Calculated properties

[PBEsol on HSE06 geometries] wurtzite GaN in P63mc, In on Ga's site next to Mn on Ga's site, charge +2, spin 1, about C1 symmetry, nucleus: Mn with 4 N at 1.78 to 1.82 Å, part of the defect and with the most spin (remark: not checked against measurements): quadrupole coupling eQVzz/h of ⁵⁵Mn = -9.21 MHz
[PBEsol ΔSCF on r2SCAN+rVV10 geometries] α-cristobalite SiO2 (101) with silanol number αOH = 4.9 nm⁻² (single silanols), C atom (in C9H17N2O3Zr; bonded to H, O and 2 C; one of 2 alike) of the adsorbed product of the step O-Zr(C5H5)(NMe2)2* + O3 → O-Zr(NMe2)2(C5H5O3)* (earlier: ZrCp(NMe2)3 binds at O-H and loses NMe2 as HNMe2), coverage 0.61 per nm² (remark: its lab check passed, but had no case like this; the product may have lower forms): core-level C 1s binding energy (from the vacuum level of the adsorbate-free surface, calibrated to one measured line) = 292.35 eV
[collision-limit rate theory on PBE0-D3(BJ)//ωB97X-D3(BJ)] gas-phase reaction Nb(NH2)3F2 + NH3 → Nb(NH2)4F + HF (remark: the same calculation in ωB97M-V missed its lab check on rates; no saddle was found, and the real rate may be far lower): log10 of an upper bound on the rate constant in cm³ molecule⁻¹ s⁻¹ (100 °C, high-pressure limit) = -23.1, log10 of an upper bound on the rate constant in cm³ molecule⁻¹ s⁻¹ (200 °C, high-pressure limit) = -20.2, log10 of an upper bound on the rate constant in cm³ molecule⁻¹ s⁻¹ (300 °C, high-pressure limit) = -18.3, log10 of an upper bound on the rate constant in cm³ molecule⁻¹ s⁻¹ (400 °C, high-pressure limit) = -16.9
[binary-encounter-Bethe (BEB) theory on Hartree-Fock orbitals with an ωB97M-V threshold] gaseous CS, name: carbon monosulfide (remark: not checked against measurements): total electron-impact ionization cross section at 12 eV = 0.0429 Å², total electron-impact ionization cross section at 15 eV = 0.768 Å², total electron-impact ionization cross section at 20 eV = 2.02 Å²
[DFT-PBEsol] tungsten in Im-3m, #229, N atom adsorption on the (110) surface, unreconstructed, with the step along [1-11], on the vicinal (5 4 -1) surface with terraces 11.6 Å wide, one N per 8.2 Å of step, with N at the step, bonded to 2 W of the step's edge and 1 W of the terrace (remark: converged only to about 0.04 eV): change in the work function from the clean surface's = 0.12 eV
[DD-PBE0 on HSE06 geometries] θ-aluminum oxide, N_O-Si_Al pair, charge +1, spin 1/2, on the Al site with 4 O at a mean 1.77 Å and the O site with 3 Al at a mean 1.79 Å, about C1 symmetry, nucleus: O with 1 Si at 1.64 Å and 2 Al at 1.97 to 1.98 Å, 2.69 Å from the atom with the most spin: isotropic ¹⁷O hyperfine coupling a = -3.52 MHz, axial ¹⁷O hyperfine coupling b (A∥ = a + 2b) = -3.81 MHz, net spin on the atom (in its Voronoi cell) = 0.019 electrons
[LAK ΔSCF on r2SCAN geometries] amorphous In-Ga-Zn oxide (In:Ga:Zn = 2:1:3), In atom (with a share of the trapped electrons; neighbours O at 2.07, 2.11, 2.21 and 2.64 Å; nearest metal In at 2.74 Å; 3.52 Å from the defect) at interstitial H (charge -1; as a hydroxyl; nearest metals Zn at 2.4 Å, Zn at 2.5 Å, Ga at 2.5 Å, In at 2.8 Å and Ga at 3.0 Å) (remark: not checked against measurements; a learned potential made the glass; metals trap two of the electrons, and in HSE06 such forms are almost never as stable as charge +1; includes a lasting rearrangement of the glass; without the cell's charged background, about 0.2 eV higher per unit of positive charge): core-level In 3d binding-energy shift (relative to its element's mean in the defect-free film) = -0.16 eV
[HISS] interstitial O near the interface of SiO2 on 4H-SiC(11-20), 0.6 Å into the amorphous SiO2 from interface 1, bonded to 2 Si at charge +2, bonded to 2 Si at charge -2, Fermi level at the VBM of 4H-SiC, against O2 molecules (remark: one site in one model; its rebonding leaves an atom further out short of a bond; not converged with the cell's size; its depth differs with its charge; not checked against measurements): formation energy (charge -2) = 3.94 eV
[DFT-HSE06] an As vacancy near the interface of Al2O3 on In-terminated InAs(001), 8.2 Å into the InAs from interface 2, the lower cation-terminated (001) face of InAs against Al2O3, at a site bonded to 4 In (remark: one site in one model; a charge may be bound only by the small cell): net spin moment (charge state -2) = 1 μB, shortest distance across the vacancy, In-In (charge state -2) = 3.02 Å, largest Hirshfeld spin of one atom, on In (charge state -2) = 0.16 μB
[r2SCAN with semicore states] amorphous In-Ga oxide (In:Ga = 2:1), O atom (bonded to 2 In and 1 Ga at 1.86 to 2.17 Å), defect-free, quenched sample 6 (remark: such values missed their lab check; a learned potential made the glass): quadrupole coupling C_Q of ¹⁷O = 4.58 MHz
[r2SCAN (VASP)] gallium phosphide in F-43m, #216, Li interstitial at the (111) coherent twin boundary, a rotation twin, charge +1, relative to its lowest site in the bulk on the polar fault's lower-energy side (remark: not checked against measurements; a relaxation didn't converge; uncertain by about 0.005 eV from the potential step across the fault): site energy (6.7 Å from the fault's middle towards the anion face, beside 4 Ga and 6 P) = 0.233 eV, site energy (9.1 Å from the fault's middle towards the anion face, beside 4 P) = 0.000 eV, site energy (9.1 Å from the fault's middle towards the cation face, beside 4 Ga and 6 P) = 0.236 eV
[ωB97M-V//ωB97X-D3(BJ) (ωB97X-V for some structures)] encounter complex of ReCl5 and HN(CH3)2 in the gas-phase protolysis yielding Re(N(CH3)2)Cl4 and HCl, triplet (remark: not checked against measurements; strong spin-orbit coupling is left out): enthalpy at 298 K relative to the separated reactants = -133.1 kJ/mol
[DFT-r2SCAN] Ga-site vacancy with H added, near the interface of Al2O3 on GaN(0001), 3.4 Å into the GaN from interface 1, the Ga face, (0001), of GaN against Al2O3 (remark: one site in one model; shallow levels aren't counted; the defect moves or rebonds away from this site; includes a wider rearrangement of the stack): stable charge with the Fermi level at the VBM of GaN = 4 e, stable charge with the Fermi level at the CBM of GaN = -2 e
[PBEsol ΔSCF on r2SCAN+rVV10 geometries] bare Ru(0001) surface, Al atom (bonded to N, and to 3 Ru of the surface) of intact adsorbed AlH3(NMe3), coverage 0.99 per nm² (remark: its lab check passed, but had no case like this; its calibration, in a metal, may not carry over): core-level Al 2p3/2 binding energy (from the Fermi level, calibrated to one measured line) = 73.17 eV
[transition-state theory on RPBE//r2SCAN+rVV10] hydroxylated monoclinic ZrO2(001) (7.5 nm⁻² bridging OH), etch step *Zr + *OH + HF(g) + H2O(g) → *Zr-F + H2O(g) + H2O(g) (HF turning OH into H2O, with H2O as the proton's relay), 1.07 nm² cell (remark: not checked against measurements; the barrier may be largely the molecule's release from another site): log10 of the rate constant of crossing the barrier in s⁻¹ (from the adsorbed state, 25 °C) = 6.5, log10 of the rate constant of crossing the barrier in s⁻¹ (from the adsorbed state, 250 °C) = 9.4, log10 of the rate constant of crossing the barrier in s⁻¹ (from the adsorbed state, 600 °C) = 10.9
[HSE06 on r2SCAN geometries] amorphous InGaZnO4 (cooled at 3 K/ps), O atom (bonded to 3 In; 3.23 Å from the defect) at interstitial H (charge +1; as a hydroxyl; nearest metals Ga at 2.4 Å, Zn at 2.5 Å, In at 2.6 Å, In at 3.1 Å and Zn at 3.1 Å) (remark: such values missed their lab check; a learned potential made the glass): quadrupole coupling C_Q of ¹⁷O = 4.90 MHz
[DFT-r2SCAN] interstitial Ga in amorphous W2C, relaxed from the largest voids, mean over sites (remark: a learned potential made the glass): Bader charge of Ga (at rest) = 0.07 e, Bader volume of Ga (at rest) = 12.3 Å³, magnetic moment of Ga (at rest) = 0 μB, distance from Ga to its nearest atom (at rest) = 2.20 Å
[r2SCAN+rVV10] initially bare diamond(100), with symmetric dimers (2×1), after adsorbing 4.0 HCl per nm², 1.01 nm² cell (remark: from a provisional projection; r2SCAN+rVV10's magnetism here may be an artefact): mean H-C ICOHP (added H bonded to 1 C) = -8.33 eV, mean H-C bond order ICOBI (added H bonded to 1 C) = 0.90
[r2SCAN+rVV10] Ni/Ag(110) (single adatom) (remark: the adatom is metastable, as it's lower once it enters or rearranges the surface): distance to the nearest Ag atom (at its lowest site) = 2.49 Å, height above the clean surface's outermost atom (at its lowest site) = 0.98 Å, Bader charge (at its lowest site) = 0.11 e, magnitude of its Hirshfeld spin moment (at its lowest site) = 1.03 μB
[DFT-r2SCAN] Si3Ge (P-4m2) with Se on 2.08% of the Si sites (7.5×10²⁰ cm⁻³), ordered alloy, periodic array of neutral dopants, site beside 2 Si and 2 Ge, at the undoped r2SCAN lattice, site symmetry mm2 (remark: not checked against measurements; another form is close in energy, and other methods may prefer it): lattice strain along c if the cell were freed = 0.231 %, lattice strain perpendicular to c if the cell were freed = 0.098 %, linear lattice strain per dopant density = 1.89 Å³, calculated change in the band gap from the dopants' lattice strain alone = 0.003 eV
[harmonic transition-state theory on rev-vdW-DF2] the reaction MoCp(CO)* → Mo(Cp)* + CO* on Mo(111) (remark: this method missed its lab check on barriers; an adsorbate's ring lies on the surface, and has nearly left its metal): log10 of the forward rate constant in s⁻¹ (200 °C) = 11.6, log10 of the forward rate constant in s⁻¹ (300 °C) = 11.9, log10 of the forward rate constant in s⁻¹ (400 °C) = 12.1
[ωB97M-V/SMD//B3LYP-D4] breaking of the Si-Ge bond in a cluster model of SiGe, Si(OH)3-Ge(SiH3)3, on reaction with F⁻ in the aqueous phase, 3 further explicit waters, etchant at 1 mol/L, associative path (remark: this method missed its lab check; ωB97M-V's barriers for Ge and SiGe are far above those from measured etch rates): gas-phase electronic part of the Gibbs energy barrier at 25 °C = -131.6 kJ/mol, continuum solvation part of the Gibbs energy barrier at 25 °C = 86.2 kJ/mol, zero-point part of the Gibbs energy barrier at 25 °C = 17.4 kJ/mol, thermal enthalpy part of the Gibbs energy barrier at 25 °C = -5.9 kJ/mol, entropic (-TΔS) part of the Gibbs energy barrier at 25 °C = 70.9 kJ/mol
[RPBE] Co diffusion along the Cu(111)/N-terminated WC-type TaN(0001) coincidence interface, matched at 4:3 surface cells, rotated by 30°, TaN strained by -0.6% and -0.6% (remark: the same calculation in r2SCAN missed its lab check; an idealized interface): migration barrier of the pair of substitutional Co and a vacancy on Cu sites (along [-101]) = 0.67 eV, migration barrier of the pair of substitutional Co and a vacancy on Cu sites (along [1-21]) = 0.67 eV
[RPBE//rev-vdW-DF2] reaction AlH3(N(CH3)3)* → AlH2(N(CH3)3)* + H* on Rh(111) precovered with 2.5 Me-amd per nm², 1.57 nm² cell, Me-amd: N,N'-dimethylacetamidinate: energy of the transition state relative to the gas-phase reactant = -0.89 eV